DFT results

[Meep, on r2SCAN+U with the gap of HSE06] trigonal Sc4V2O9 (P-3c1): WGP extinction ratio at 248 nm = 3.8 dB, pass-axis transmittance of the wire grid at 248 nm = 87 %
[Meep, on r2SCAN] tetragonal Fe5Ni2 (I4/mmm): WGP extinction ratio at 248 nm = 21.0 dB, pass-axis transmittance of the wire grid at 248 nm = 47 %
[Meep, on r2SCAN] tetragonal GdScSi (I4/mmm): WGP extinction ratio at 248 nm = 28.7 dB, pass-axis transmittance of the wire grid at 248 nm = 44 %
[Meep, on r2SCAN] rhombohedral Mg3RuO6 (R-3): WGP extinction ratio at 248 nm = 5.1 dB, pass-axis transmittance of the wire grid at 248 nm = 76 %
[Meep, on r2SCAN+U with the gap of HSE06] monoclinic ZrV3O9 (Cc): WGP extinction ratio at 248 nm = 19.4 dB, pass-axis transmittance of the wire grid at 248 nm = 53 %
[Meep, on r2SCAN+rVV10] ScTe2 (Immm): WGP extinction ratio at 248 nm = 22.4 dB, pass-axis transmittance of the wire grid at 248 nm = 45 %
[Meep, on r2SCAN+U with the gap of HSE06] rhombohedral CoTe6O13 (R-3): WGP extinction ratio at 248 nm = 22.2 dB, pass-axis transmittance of the wire grid at 248 nm = 46 %
[Meep, on r2SCAN] Ba2Cd17 (R-3m): WGP extinction ratio at 248 nm = 10.9 dB, pass-axis transmittance of the wire grid at 248 nm = 41 %
[Meep, on r2SCAN with the gap of HSE06] Al3BC3 (P63/mmc): WGP extinction ratio at 248 nm = 29.9 dB, pass-axis transmittance of the wire grid at 248 nm = 32 %
[Meep, on r2SCAN] Sc2MgGa2 (P4/mbm): WGP extinction ratio at 248 nm = 32.1 dB, pass-axis transmittance of the wire grid at 248 nm = 46 %
[Meep, on r2SCAN+U with the gap of HSE06] monoclinic Mn2VO5 (C2/c): WGP extinction ratio at 248 nm = 24.3 dB, pass-axis transmittance of the wire grid at 248 nm = 49 %
[Meep, on r2SCAN with the gap of HSE06] rhombohedral Mg3IrO6 (R-3): WGP extinction ratio at 248 nm = 2.1 dB, pass-axis transmittance of the wire grid at 248 nm = 67 %
[Meep, on r2SCAN with the gap of HSE06] tetragonal La2IrO6 (P42/mnm): WGP extinction ratio at 248 nm = 2.2 dB, pass-axis transmittance of the wire grid at 248 nm = 88 %
[Meep, on r2SCAN] Ti3PO2 (P-3m1): WGP extinction ratio at 248 nm = 20.1 dB, pass-axis transmittance of the wire grid at 248 nm = 46 %
[Meep, on r2SCAN] orthorhombic Tb2Ni2Zn (Immm): WGP extinction ratio at 248 nm = 18.4 dB, pass-axis transmittance of the wire grid at 248 nm = 43 %
[Meep, on r2SCAN with the gap of HSE06] orthorhombic Ba2MnS3 (Pnma): WGP extinction ratio at 248 nm = 21.7 dB, pass-axis transmittance of the wire grid at 248 nm = 52 %
[Meep, on r2SCAN+U+rVV10 with the gap of HSE06] monoclinic Ca2V3O8 (C2/m): WGP extinction ratio at 248 nm = 12.0 dB, pass-axis transmittance of the wire grid at 248 nm = 66 %
[Meep, on r2SCAN] Co9Ge4B2 (I-42m): WGP extinction ratio at 248 nm = 40.2 dB, pass-axis transmittance of the wire grid at 248 nm = 42 %
[an index that was given by hand] Ta2MnB2 (P4/mbm), gap: HSE06, wavelength: 248, period: 100, width: 30, height: 150 (remark: with an index that was given by hand): WGP extinction ratio at 248 nm = 32.1 dB, pass-axis transmittance of the wire grid at 248 nm = 46 %, film RI at 248 nm = 2.24, extinction coefficient k of the film at 248 nm = 2.45
[an index that was given by hand] rhombohedral CoNi3Ga (R-3m), gap: HSE06, wavelength: 248, period: 100, width: 30, height: 150 (remark: with an index that was given by hand): WGP extinction ratio at 248 nm = 23.8 dB, pass-axis transmittance of the wire grid at 248 nm = 45 %, film RI at 248 nm = 1.69, extinction coefficient k of the film at 248 nm = 2.08
[Meep, on r2SCAN] CuRuO4 (Pnc2): WGP extinction ratio at 248 nm = 19.7 dB, pass-axis transmittance of the wire grid at 248 nm = 44 %
[Meep, on r2SCAN] TiTaN2 (P4/mmm): WGP extinction ratio at 248 nm = 21.4 dB, pass-axis transmittance of the wire grid at 248 nm = 50 %
[Meep, on r2SCAN+rVV10 with the gap of HSE06] tetragonal Bi2OS2 (P4/nmm): WGP extinction ratio at 248 nm = 41.3 dB, pass-axis transmittance of the wire grid at 248 nm = 40 %
[Meep, on r2SCAN] TaCoB2 (Pnma): WGP extinction ratio at 248 nm = 36.2 dB, pass-axis transmittance of the wire grid at 248 nm = 44 %
[Meep, on r2SCAN] V6MnGe (P4/mmm): WGP extinction ratio at 248 nm = 28.3 dB, pass-axis transmittance of the wire grid at 248 nm = 54 %
[Meep, on r2SCAN with the gap of HSE06] rhombohedral Al4C3: WGP extinction ratio at 248 nm = 18.8 dB, pass-axis transmittance of the wire grid at 248 nm = 18 %
[Meep, on r2SCAN+rVV10] Ca3Ir2Sn2 (Pbcm): WGP extinction ratio at 248 nm = 20.3 dB, pass-axis transmittance of the wire grid at 248 nm = 43 %
[Meep, on r2SCAN+U with the gap of HSE06] grattarolaite (Fe3O3(PO4)): WGP extinction ratio at 248 nm = 20.1 dB, pass-axis transmittance of the wire grid at 248 nm = 52 %
[Meep, on r2SCAN+rVV10] rhombohedral Bi3Te2 (R-3m): WGP extinction ratio at 248 nm = 10.7 dB, pass-axis transmittance of the wire grid at 248 nm = 37 %
[Meep, on r2SCAN+rVV10] monoclinic SrHg2Sn2 (C2/m): WGP extinction ratio at 248 nm = 17.4 dB, pass-axis transmittance of the wire grid at 248 nm = 46 %
[Meep, on r2SCAN] Pd4AuCd (C2/m): WGP extinction ratio at 248 nm = 18.3 dB, pass-axis transmittance of the wire grid at 248 nm = 42 %
[Meep, on r2SCAN+rVV10] rhombohedral NaCu4As2 (R-3m): WGP extinction ratio at 248 nm = 26.6 dB, pass-axis transmittance of the wire grid at 248 nm = 44 %